| Compound | Space group | System | Method | Remark | Result | measured |
|---|---|---|---|---|---|---|
| trigonal Hg1 Se1 | P3$_2$21 | uniaxially strained by -1.5% along [1$\bar{1}$00] | SevenNet-l3i5 (machine-learned potential) | - | strain energy E$_s$ 0.211 meV atom⁻¹; stress along the uniaxial loading direction (positive for tension) -0.152 GPa | - |
| rhombohedral O1 Zn1 | R3m | uniaxially strained by +4.5% along [0001] | DD-PBE0 | - | calculated minimum direct band gap 2.131 eV | unstrained O1 Zn1 (adamantine, P63mc): band gap 3.3 eV (300 K) |
| orthorhombic Al1 As1 Ga1 Sb1 | Pmm2 | - | PBEsol | - | formation enthalpy -0.2 eV/atom | - |
| tetragonal Cd2 P4 Si1 Sn1 | I$\bar{4}$ | +1.2% (110) biaxial strain | r2SCAN | without LO-TO splitting | highest Γ-point phonon frequency 448 cm-1 | - |